{"compound": "gas-phase dissociative ionization e⁻ + ZrMeCl3 → ZrMeCl2 + Cl⁺ + 2 e⁻", "method": "PBE0-D3(BJ)//ωB97X-D3(BJ)", "remark": "not checked against measurements", "0 K thermochemical threshold energy [eV]": 18.05}
{"compound": "gas-phase electron-impact dissociative ionization TaO2I + e⁻ → O⁺ + TaOI + 2e⁻", "method": "PBE0-D3(BJ)//ωB97X-D3(BJ)", "remark": "not checked against measurements; a ground state's spin is unsure", "0 K thermochemical threshold energy [eV]": 20.65}
{"compound": "gas-phase dissociative electron attachment e⁻ + MoOCl(OEt) → MoOCl + OEt⁻", "method": "r²SCAN-D4//ωB97X-D3(BJ)", "remark": "not checked against measurements", "0 K thermochemical threshold energy [eV]": 2.52}
{"compound": "Ni(NH2)⁺ + NH2 + 2e⁻ channel in electron ionization of gas-phase Ni(NH2)2", "method": "ωB97M-V//ωB97X-D3(BJ)", "remark": "not checked against measurements", "0 K thermochemical threshold energy [eV]": 10.87}
{"compound": "gas-phase ion-pair formation e⁻ + HfCl2(NMe2)2 → HfCl(NMe2)2⁺ + Cl⁻ + e⁻", "method": "r²SCAN-D4//ωB97X-D3(BJ)", "remark": "not checked against measurements", "0 K thermochemical threshold energy [eV]": 7.88}
{"compound": "electron-induced dipolar dissociation of gaseous IrCl2Br2 into Br⁻ and IrCl2Br⁺", "method": "PBE0-D3(BJ)//ωB97X-D3(BJ)", "remark": "not checked against measurements; a ground state's spin is unsure", "0 K thermochemical threshold energy [eV]": 7.89}
{"compound": "RuF3⁻ + NH2 channel of dissociative attachment to RuF3(NH2) in the gas phase", "method": "ωB97M-V//ωB97X-D3(BJ)", "remark": "not checked against measurements; a ground state's spin is unsure", "0 K thermochemical threshold energy [eV]": -0.71}
{"compound": "the gas-phase dissociative electron attachment e⁻ + BOCl → BCl + O⁻", "method": "PBE0-D3(BJ)//ωB97X-D3(BJ)", "remark": "not checked against measurements", "0 K thermochemical threshold energy [eV]": 6.88}
{"compound": "electron-induced dipolar dissociation of gaseous POF3 into O⁻ and PF3⁺", "method": "PBE0-D3(BJ)//ωB97X-D3(BJ)", "remark": "not checked against measurements", "0 K thermochemical threshold energy [eV]": 15.29}
{"compound": "gas-phase electron-impact dissociative ionization PFBr2 + e⁻ → Br⁺ + PFBr + 2e⁻", "method": "PBE0-D3(BJ)//ωB97X-D3(BJ)", "remark": "not checked against measurements", "0 K thermochemical threshold energy [eV]": 14.52}
{"compound": "the gas-phase dissociative electron attachment e⁻ + GaMe3(SMe2) → GaMe2(SMe2)⁻ (as loosely held pieces) + CH3", "method": "B2GP-PLYP-D3(BJ)//ωB97X-D3(BJ)", "remark": "not checked against measurements", "0 K thermochemical threshold energy [eV]": 2.60}
{"compound": "electron-impact cracking of HfF4(CO) gas to HfF3(CO)⁺ + F + 2e⁻", "method": "PBE0-D3(BJ)//ωB97X-D3(BJ)", "remark": "not checked against measurements", "0 K thermochemical threshold energy [eV]": 13.64}
{"compound": "electron-induced dipolar dissociation of gaseous AgCl(C2H4) into Cl⁻ and Ag(C2H4)⁺", "method": "ωB97M-V//ωB97X-D3(BJ)", "remark": "not checked against measurements", "0 K thermochemical threshold energy [eV]": 6.57}
{"compound": "gas-phase CF3⁺ formation via e⁻ + Si(CF3)Cl → SiCl + CF3⁺ + 2e⁻", "method": "ωB97M-V//ωB97X-D3(BJ)", "remark": "not checked against measurements", "0 K thermochemical threshold energy [eV]": 11.96}
{"compound": "gas-phase dissociative ionization e⁻ + Mo(NtBu)(OH) → Mo(NtBu)⁺ + OH + 2 e⁻", "method": "PBE0-D3(BJ)//ωB97X-D3(BJ)", "remark": "not checked against measurements", "0 K thermochemical threshold energy [eV]": 10.87}
{"compound": "the gas-phase dissociative electron attachment e⁻ + SnCl3Br → SnCl3⁻ + Br", "method": "CCSD(T)//ωB97X-D3(BJ)", "remark": "not checked against measurements", "0 K thermochemical threshold energy [eV]": -1.08}